formula & space group & case & functional & remark & result \\
\hline
HfSiO4 & I41/amd & interstitial Cu & HSE06 & a lower state may be missing; the carriers may be the host's own; this method missed its lab check on levels & ZPL of the conduction-band-to-defect transition (initial charge state +2) 5.10 eV; reorganisation energy λ for electron capture by a centre of charge +2 1.45 eV; average phonon energy ⟨ħω⟩ for electron trapping at a defect of charge +2 70 meV; classical barrier for nonradiative electron capture in the +2 charge state 2.29 eV; luminescence band maximum for radiative capture of an electron by the defect with charge +2 3.65 eV; emission FWHM at 300 K for electron capture in charge state +2 0.80 eV \\
InAlP2 & P-4m2 & interstitial Fe & HSE06 & a lower state may be missing; this method missed its lab check on levels & ZPL of the conduction-band-to-defect transition (initial charge state +2) 1.50 eV; reorganisation energy λ for electron capture by a centre of charge +2 0.16 eV; average phonon energy ⟨ħω⟩ for electron trapping at a defect of charge +2 34 meV; lower-bound Huang-Rhys factor for capture of an electron by the defect with charge +2 4.7; classical barrier for nonradiative electron capture in the +2 charge state 2.83 eV; luminescence band maximum for radiative capture of an electron by the defect with charge +2 1.34 eV \\
Ga3AlP4 & P-43m, No. 215 & Na_{Ga}, ordered phase of the alloy & HSE06 & - & ZPL of the conduction-band-to-defect transition (initial charge state -1) 1.51 eV; reorganisation energy λ for electron capture by a centre of charge -1 0.29 eV; average phonon energy ⟨ħω⟩ for electron trapping at a defect of charge -1 31 meV; lower-bound Huang-Rhys factor for capture of an electron by the defect with charge -1 9.5; classical barrier for nonradiative electron capture in the -1 charge state 1.25 eV; luminescence band maximum for radiative capture of an electron by the defect with charge -1 1.21 eV \\
rhombohedral perovskite lanthanum aluminum oxide & - & Ca_{Al} & DD-RSH-CAM & a charge may not be stable; this method missed its lab check on levels & ZPL of the conduction-band-to-defect transition (initial charge state 0) 5.06 eV; reorganisation energy λ for electron capture by a centre of charge 0 1.62 eV; average phonon energy ⟨ħω⟩ for electron trapping at a defect of charge 0 66 meV; lower-bound Huang-Rhys factor for capture of an electron by the defect with charge 0 24.6; classical barrier for nonradiative electron capture in the 0 charge state 1.82 eV; luminescence band maximum for radiative capture of an electron by the defect with charge 0 3.44 eV \\
corundum-type gallia & - & Ir_{Ga} & DD-RSH-CAM & - & zero-phonon line energy E_ZPL for capture of a hole by the defect with charge 0 3.10 eV; reorganization energy for hole capture by the q = 0 defect 0.87 eV; average phonon energy ⟨ħω⟩ for hole trapping at a defect of charge 0 76 meV; lower bound on the HR factor for hole capture at charge 0 11.4; classical hole capture barrier from the configuration coordinate diagram (initial charge 0) 1.43 eV; peak emission energy E_em for hole capture at charge 0 (if radiative) 2.23 eV \\
Al7BN8 & Cm, No. 8 & Ar_{i}, ordered phase of the alloy & HSE06 & the carriers may be the host's own; a lower state may be missing; a charge may not be stable; this method missed its lab check on levels & zero-phonon line energy E_ZPL for capture of a hole by the defect with charge -1 3.83 eV; reorganization energy for hole capture by the q = -1 defect 1.96 eV; average phonon energy ⟨ħω⟩ for hole trapping at a defect of charge -1 71 meV; classical hole capture barrier from the configuration coordinate diagram (initial charge -1) 0.44 eV; peak emission energy E_em for hole capture at charge -1 (if radiative) 1.86 eV; emission linewidth at 300 K for hole capture by the -1 charge state 0.94 eV \\
orthorhombic antimony(III) sulfide & - & W_{Sb}, 4c site, 5-fold coordinated by sulfur, average site–S distance 2.70 Å & HSE06 & a charge may not be stable & ZPL of the conduction-band-to-defect transition (initial charge state +2) 0.93 eV \\
B-tantalum(V) oxide & C2/c, No. 15 & Pd_{Ta} & r2SCAN with HSE06 band edges & - & zero-phonon line energy E_ZPL for capture of a hole by the defect with charge -2 2.71 eV; reorganization energy for hole capture by the q = -2 defect 0.94 eV; average phonon energy ⟨ħω⟩ for hole trapping at a defect of charge -2 73 meV; lower bound on the HR factor for hole capture at charge -2 12.8; classical hole capture barrier from the configuration coordinate diagram (initial charge -2) 0.84 eV; emission linewidth at 300 K for hole capture by the -2 charge state 0.65 eV \\
InAl3P4 & P-43m, No. 215 & Ta_{In}, ordered phase of the alloy & r2SCAN with HSE06 band edges & - & zero-phonon line energy E_ZPL for capture of a hole by the defect with charge 0 1.30 eV; reorganization energy for hole capture by the q = 0 defect 0.16 eV; average phonon energy ⟨ħω⟩ for hole trapping at a defect of charge 0 45 meV; lower bound on the HR factor for hole capture at charge 0 3.6; classical hole capture barrier from the configuration coordinate diagram (initial charge 0) 2.04 eV; emission linewidth at 300 K for hole capture by the 0 charge state 0.24 eV \\
B-Nb2O5 & C2/c & La on Nb's site & HSE06 & a charge may not be stable & ZPL of the conduction-band-to-defect transition (initial charge state +1) 2.63 eV; reorganisation energy λ for electron capture by a centre of charge +1 1.36 eV; average phonon energy ⟨ħω⟩ for electron trapping at a defect of charge +1 85 meV; lower-bound Huang-Rhys factor for capture of an electron by the defect with charge +1 16.0; classical barrier for nonradiative electron capture in the +1 charge state 0.29 eV; luminescence band maximum for radiative capture of an electron by the defect with charge +1 1.27 eV \\
MgZnO2 & Pmc21, No. 26 & K_{Mg}, ordered phase of the alloy & r2SCAN with HSE06 band edges + a polaron self-interaction correction & this method missed its lab check on levels & ZPL of the conduction-band-to-defect transition (initial charge state 0) 2.45 eV; reorganisation energy λ for electron capture by a centre of charge 0 0.76 eV; average phonon energy ⟨ħω⟩ for electron trapping at a defect of charge 0 55 meV; lower-bound Huang-Rhys factor for capture of an electron by the defect with charge 0 13.9; classical barrier for nonradiative electron capture in the 0 charge state 0.92 eV; emission FWHM at 300 K for electron capture in charge state 0 0.54 eV \\
cubic scandium(III) oxide & Ia-3, No. 206 & Mn_{Sc}, Wyckoff 8a site, 6-fold coordinated by O, mean neighbour distance 2.12 Å & r2SCAN with HSE06 band edges & this method missed its lab check on levels & ZPL of the conduction-band-to-defect transition (initial charge state +1) 3.03 eV; reorganisation energy λ for electron capture by a centre of charge +1 1.34 eV; average phonon energy ⟨ħω⟩ for electron trapping at a defect of charge +1 68 meV; lower-bound Huang-Rhys factor for capture of an electron by the defect with charge +1 19.7; classical barrier for nonradiative electron capture in the +1 charge state 0.54 eV; emission FWHM at 300 K for electron capture in charge state +1 0.76 eV \\
ZrSiO4 & I41/amd & W on Si's site & HSE06 & - & zero-phonon line energy E_ZPL for capture of a hole by the defect with charge +1 3.47 eV; reorganization energy for hole capture by the q = +1 defect 1.33 eV; average phonon energy ⟨ħω⟩ for hole trapping at a defect of charge +1 77 meV; lower bound on the HR factor for hole capture at charge +1 17.3; classical hole capture barrier from the configuration coordinate diagram (initial charge +1) 0.85 eV; peak emission energy E_em for hole capture at charge +1 (if radiative) 2.13 eV \\
2H-MoSe2 & P63/mmc & interstitial Cr & r2SCAN+rVV10 with HSE06 band edges & a lower state may be missing; a charge may not be stable & ZPL of the conduction-band-to-defect transition (initial charge state +2) 1.22 eV; reorganisation energy λ for electron capture by a centre of charge +2 0.06 eV; emission FWHM at 300 K for electron capture in charge state +2 0.13 eV \\
InAl7N8 & Cm, No. 8 & Pb_{Al}, ordered alloy, Wyckoff position 2a, coordinated by 4 N at an average distance of 1.91 Å & DD-RSH-CAM & a charge may not be stable; this method missed its lab check on levels & zero-phonon line energy E_ZPL for capture of a hole by the defect with charge 0 3.58 eV; reorganization energy for hole capture by the q = 0 defect 0.88 eV; average phonon energy ⟨ħω⟩ for hole trapping at a defect of charge 0 72 meV; lower bound on the HR factor for hole capture at charge 0 12.3; classical hole capture barrier from the configuration coordinate diagram (initial charge 0) 2.09 eV; peak emission energy E_em for hole capture at charge 0 (if radiative) 2.71 eV \\
GaAl7N8 & Cm, No. 8 & Sr_{Ga}, ordered phase of the alloy & DD-RSH-CAM & a lower state may be missing; this method missed its lab check on levels & ZPL of the conduction-band-to-defect transition (initial charge state 0) 3.97 eV; reorganisation energy λ for electron capture by a centre of charge 0 0.87 eV; average phonon energy ⟨ħω⟩ for electron trapping at a defect of charge 0 72 meV; lower-bound Huang-Rhys factor for capture of an electron by the defect with charge 0 12.1; classical barrier for nonradiative electron capture in the 0 charge state 2.75 eV; luminescence band maximum for radiative capture of an electron by the defect with charge 0 3.10 eV \\